r2SCAN+rVV10 gives an isolated slab with 5 metal-atom layers built from bulk ferroelectric Pca21 ZrO2 in the (111) orientation (polar c axis, coverage of 1 H2O per 46 Å² on each face) (remark: not checked against measurements; it may have no barrier to the lower form; only metastable) a mean bond length of O bound to 2 cations (at the polarization's negative face) of 2.00 Å, a mean Bader charge of O bound to 2 cations (at the polarization's negative face) of -1.27 e, a mean bond length of O bound to 3 cations (at the polarization's negative face) of 2.14 Å, a mean Bader charge of O bound to 3 cations (at the polarization's negative face) of -1.33 e, a mean bond length of O bound to 4 cations (at the polarization's negative face) of 2.20 Å and a mean Bader charge of O bound to 4 cations (at the polarization's negative face) of -1.34 e.
r2SCAN+rVV10 predicts that an unsupported 5-cation-layer HfO2 (211) slab cleaved from the antipolar Pbca phase (ε∥ = +3% (biaxial), both faces clean, (hkl) in the 10.0 × 5.2 × 5.0 Å setting) (remark: not checked against measurements) has a mean bond length of O bound to 2 cations (at the face with the higher vacuum level) of 2.00 Å, a mean Bader charge of O bound to 2 cations (at the face with the higher vacuum level) of -1.26 e, a mean bond length of O bound to 3 cations (at the face with the higher vacuum level) of 2.18 Å, a mean Bader charge of O bound to 3 cations (at the face with the higher vacuum level) of -1.34 e, a mean bond length of O bound to 4 cations (at the face with the higher vacuum level) of 2.21 Å and a mean Bader charge of O bound to 4 cations (at the face with the higher vacuum level) of -1.34 e.
r2SCAN+rVV10 gives a freestanding (111)-oriented monoclinic Hf0.5Zr0.5O2 (P21/c) thin film with a thickness of 5 cation layers (layered Hf/Zr ordering, 2 adsorbed H2O per face, 49 Å² surface cell) (remark: not checked against measurements; sensitive to the arrangement of H) a mean bond length of O bound to 2 cations (at the face with the higher vacuum level) of 2.07 Å, a mean Bader charge of O bound to 2 cations (at the face with the higher vacuum level) of -1.32 e, a mean bond length of O bound to 3 cations (at the face with the higher vacuum level) of 2.13 Å, a mean Bader charge of O bound to 3 cations (at the face with the higher vacuum level) of -1.32 e, a mean bond length of O bound to 4 cations (at the face with the higher vacuum level) of 2.20 Å and a mean Bader charge of O bound to 4 cations (at the face with the higher vacuum level) of -1.35 e.